Computed values

Calculations on the reaction O-H* + Hf(MeCp)2Me2 → O-Hf(MeCp)2Me* + CH4 (Hf(MeCp)2Me2 = dimethylbis(methylcyclopentadienyl)hafnium) at a full inhibitor layer of acetic acid (bound by AcOH + OH* → C2H3O2* + H2O; 3.4 per nm²), less one molecule per cell, on amorphous SiO2 with 4.1 OH per nm² (1.45 nm² cell) with ωB97M-V//r2SCAN+rVV10 (remark: not checked against measurements; an unconfirmed saddle; one patch of a glass that a learned potential made; the slab has a lower form) yield a transition-state energy referenced to the reactants at infinite separation of -0.14 eV, a ΔE‡ (from the adsorbed state) of 0.75 eV and a transition-state energy difference between the inhibited and uninhibited surfaces (inhibited − uninhibited, each at its best site) of 0.32 eV.
Calculations on the reaction OH* + AcOH → OAc* + H2O (AcOH = acetic acid) on a-MoO3 with 4.1 OH/nm² (Mo native oxide model) (1.46 nm² surface unit cell) with HSE06-D3(BJ)//r2SCAN+rVV10 (remark: not checked against measurements; one patch of a glass that a learned potential made) yield a final-state energy with products adsorbed, relative to reactants at infinite separation of -0.42 eV, a reaction energy between isolated reactants and isolated products of 0.06 eV and an E_des of the gaseous product of 0.48 eV.
Calculations on the etch step *TiCl + HCl(g) → *TiCl-Cl + H (on 1 O) (HCl splitting its H-Cl bond; once the site has reacted with 1 HCl) on bare anatase TiO2(101) (surface unit cell of 1.16 nm²) with RPBE//r2SCAN+rVV10 (remark: not checked against measurements; a higher saddle may lie on the way; other bonds change too; the product isn't quite the equation's; the saddle covers only a later part of the step; the saddle covers only part of the step) yield an Ea,rev of 0.46 eV.
Calculations on the elementary step MoOBr4* → MoBr4* + O* on Si-terminated MoSi2(10-11) (hexagonal phase) with harmonic transition-state theory on r2SCAN+rVV10//rev-vdW-DF2 (remark: the same calculation in rev-vdW-DF2 missed its lab check on barriers; only an estimate, as no saddle converged; further bonds break past the saddle) yield a log10 of the reactive sticking probability at 300 °C of 0.0.